Calculated properties

According to DFT (PBEsol), ordered KCuCl1.5Br1.5 (space group Cm) has a calculated VBM–CBM gap of 0.00 eV.

According to PBE+D3(BJ), neutral antisite Al on the Ga sublattice in ordered Ga0.25Al0.75P0.5As0.5 (space group P1) (32-atom simulation cell) has a calculated largest spacing between adjacent energy levels near the Fermi level of 1.468 eV and a calculated E_LUMO − E_HOMO of 1.468 eV.

According to DFT (PBEsol), the (100) facet of Pb2SnSe3 (space group Immm) (8.5 Å thin film) has an E_surf of 0.34 J/m2.

According to revPBE+D3(BJ), a sheet of SrH4O3 (space group Pmc2_1) (number of layers: 1) has a reciprocal of the direction-averaged inverse hole effective mass of 1.352 m_0.

According to DFT (PBEsol), the (11-20) surface of Sn3SeTe2 (space group P-3m1) (6.6 Å film) has an E_surf of 0.50 J/m2.

According to DFT (PBEsol), Ga8As7S (space group Cm) (near configuration) (remark: doubtful) has a binding energy Eb of the defect pair (negative for attraction) of -0.023 eV.

According to HSE06@PBE, Sn3Se4S2 (space group P-1) has a calculated VBM–CBM gap of 1.54 eV.

At the DFT (PBEsol) level, a neutral O vacancy (next to 2 Ti) in Ca2Ti2MnO8 (space group C2/m) (26-atom simulation cell) shows a largest displacement of a host atom of 0.578 Å.